Computed values

1. amorphous SiO2 with 4.1 OH per nm², band of the Si-O stretch of O bonded to Hf and Si (mixed with the symmetric Hf-O stretch of O bonded to Hf and Si; the higher in wavenumber of 2 such; one mode per cell) at the reacting site after the step O-H* + O-HfI3* → (O)2HfI2* + HI (earlier: HfI4 binds at O-H and loses I as HI), 1.5 nm² cell: rev-vdW-DF2 (remark: such values missed their lab check in r2SCAN+rVV10; one small patch, and a learned potential made the glass; the product may have lower forms) ω_harm 1032 cm⁻¹